DFT results

Ca6Cu5AgBiP5 (P-62m, No. 189) | r²SCAN | B0 71 GPa
PtTlBi (F-43m, No. 216) | r²SCAN+rVV10 | B0 91 GPa
Ca6Sb2Te3 (C2/m, No. 12) | r²SCAN+rVV10 | B0 31 GPa
In2Ga3AlAs6 (P21) | r²SCAN+rVV10 | B0 70 GPa
PbZn2O4 (P4122, No. 91) | r²SCAN+rVV10 | B0 151 GPa
TiNb15Co16Ge12Si4 (R3m) | r²SCAN | B0 195 GPa
Pd20In4B3 (P-3m1, No. 164) | r²SCAN | B0 167 GPa
La2WMoO6 (P21/c) | r²SCAN+U | B0 180 GPa
PbCd3Si2O9 (P21/c, No. 14) | r²SCAN | B0 120 GPa
Sc23TaSe24S24 (P1, No. 1) | r²SCAN | B0 59 GPa
Ce2HfN3 (P-3m1, No. 164) | r²SCAN | B0 169 GPa
Ca2Pd4Zn3 (Cmce, No. 64) | r²SCAN | B0 96 GPa
Rb5SiO4(OH) (C2/m) | r²SCAN | B0 33 GPa
HgZnSi2As4 (I-4, No. 82) | r²SCAN+rVV10 | B0 75 GPa
TlGa3O6 (Pna21, No. 33) | r²SCAN | B0 150 GPa
strontium orthoborate (R-3c, No. 167) | r²SCAN | B0 79 GPa